{"formula": "cubic ordered Cs0.25K0.75F", "sg": "#221", "xc": "PBEsol", "bulk elastic modulus [GPa]": 30}
{"formula": "rhombohedral SrHfSbBi", "sg": "#160", "xc": "PET-MAD-S 1.6 (machine-learned potential)", "bulk elastic modulus [GPa]": 52}
{"formula": "SnGe2Si9", "sg": "Cm", "xc": "PBEsol", "bulk elastic modulus [GPa]": 83}
{"formula": "monoclinic In3GaPAs2Sb", "sg": "#6", "xc": "MACE-MPA-0 (machine-learned potential)", "bulk elastic modulus [GPa]": 53}
{"formula": "orthorhombic Li4AgCl3Br2", "sg": "#71", "xc": "PET-MAD-S 1.6 (machine-learned potential)", "bulk elastic modulus [GPa]": 34}
{"formula": "cubic CoAg3", "sg": "#221", "xc": "EAM (force field)", "bulk elastic modulus [GPa]": 126}
{"formula": "tetragonal YScP2O8", "sg": "#119", "xc": "PBE", "bulk elastic modulus [GPa]": 142}
{"formula": "InBP2", "sg": "R3m", "xc": "MACE-MPA-0 (machine-learned potential)", "bulk elastic modulus [GPa]": 72}
{"formula": "In5Sb3", "sg": "I4/mmm", "xc": "r²SCAN", "bulk elastic modulus [GPa]": 46}
{"formula": "monoclinic ordered Sn0.75Si0.25O2", "sg": "#12", "xc": "rigid-ion Morse (force field)", "bulk elastic modulus [GPa]": 233}
{"formula": "ZrTi2N3", "sg": "Immm", "xc": "MACE-MPA-0 (machine-learned potential)", "bulk elastic modulus [GPa]": 248}
{"formula": "monoclinic Mg2Zn3CdO6", "sg": "#8", "xc": "MACE-MPA-0 (machine-learned potential)", "bulk elastic modulus [GPa]": 112}
{"formula": "In3GaS4", "sg": "Pm", "xc": "PBE+D3(BJ)", "bulk elastic modulus [GPa]": 31}
{"formula": "orthorhombic FeCo3PtNi3", "sg": "#25", "xc": "MACE-MPA-0 (machine-learned potential)", "bulk elastic modulus [GPa]": 197}
{"formula": "monoclinic GeC3Si4O16", "sg": "#5", "xc": "MACE-MPA-0 (machine-learned potential)", "bulk elastic modulus [GPa]": 40}
{"formula": "Au2Cu3", "sg": "C2/m", "xc": "EAM (force field)", "bulk elastic modulus [GPa]": 211}
{"formula": "orthorhombic HfSnGeSiO8", "sg": "#44", "xc": "PBEsol", "bulk elastic modulus [GPa]": 216}
{"formula": "orthorhombic SrCa3As2H2", "sg": "#69", "xc": "MACE-MPA-0 (machine-learned potential)", "bulk elastic modulus [GPa]": 48}
{"formula": "trigonal In4TeSe2S", "sg": "#156", "xc": "MACE-MPA-0+D3(BJ) (machine-learned potential)", "bulk elastic modulus [GPa]": 26}
{"formula": "Ca4Te3Se", "sg": "Pm-3m", "xc": "PBEsol", "bulk elastic modulus [GPa]": 43}
{"formula": "orthorhombic MgZnSc2Al2O8", "sg": "#44", "xc": "rigid-ion Morse (force field)", "bulk elastic modulus [GPa]": 187}
{"formula": "trigonal CrFeN2", "sg": "#156", "xc": "SevenNet-0 (machine-learned potential)", "remark": "doubtful: it relaxed to a cell whose proportions differ from the given one's by over 8%", "bulk elastic modulus [GPa]": 132}
{"formula": "rhombohedral TaSiC2", "sg": "#160", "xc": "PBEsol", "bulk elastic modulus [GPa]": 209}
{"formula": "cubic ordered InSb0.25P0.75", "sg": "#215", "xc": "PBE", "bulk elastic modulus [GPa]": 52}
{"formula": "tetragonal HfZr5Si2O16", "sg": "#119", "xc": "MACE-MPA-0+D3(BJ) (machine-learned potential)", "bulk elastic modulus [GPa]": 242}
{"formula": "monoclinic ordered ZnS0.8Se0.2", "sg": "#8", "xc": "Stillinger-Weber (force field)", "bulk elastic modulus [GPa]": 82}
{"formula": "rhombohedral Li2TaNbO6", "sg": "#146", "xc": "PBE", "bulk elastic modulus [GPa]": 83}
{"formula": "monoclinic Ca6Ge2SO", "sg": "#12", "xc": "r²SCAN", "bulk elastic modulus [GPa]": 50}
{"formula": "tetragonal KNa2AuO", "sg": "#123", "xc": "MACE-MPA-0 (machine-learned potential)", "bulk elastic modulus [GPa]": 32}
{"formula": "monoclinic InGaAl2Sb3As", "sg": "#6", "xc": "PET-OMat-S (machine-learned potential)", "bulk elastic modulus [GPa]": 48}
{"formula": "rhombohedral MnNiS2", "sg": "#166", "xc": "PET-OMat-S (machine-learned potential)", "bulk elastic modulus [GPa]": 83}
{"formula": "trigonal Mn9Cu3CN2", "sg": "#164", "xc": "PET-OMat-S (machine-learned potential)", "bulk elastic modulus [GPa]": 62}